First-principles data

At the r²SCAN level, Hf1 Pd1 Si1 (010) (space group No. 11) (5.8-Å-thick slab) shows a surface energy of 2.35 J/m^2.
According to LDA, Au1 Hf2 Pt1 (100) (space group No. 11) (10.2-Å-thick slab) (remark: doubtful: it includes the strain energy of another functional's geometry) has a surface energy of 2.10 J/m^2.
According to HSE, the (100) surface of Ti4NbGa3 (space group I4/mmm) (10.9 Å film) (remark: doubtful: it includes the strain energy of another functional's geometry) has a surface energy of 2.00 J/m^2.
At the HSE12 level, Ba1 Ga1 Li1 P2 (100) (space group No. 12) (5.4-Å-thick slab) (remark: doubtful: it includes the strain energy of another functional's geometry) shows a surface energy of 0.92 J/m^2.
At the r²SCAN level, alpha-Zr2N2S (11-20) (5.4-Å-thick slab) shows a surface energy of 1.77 J/m^2.
At the rev-vdW-DF2 level, Ga2 Sr1 Zn1 (001) (space group No. 63) (6.7-Å-thick slab) (remark: doubtful: it includes the strain energy of another functional's geometry) shows a surface energy of 0.71 J/m^2.
At the GGA-PBEsol level, the (100) surface of CoSn2 (space group I4/mcm) (6.3 Å film) shows a surface energy of 0.88 J/m^2.
According to GGA-PBEsol, anti-rutile dititanium nitride (110) (6.9-Å-thick slab) has a surface energy of 2.68 J/m^2.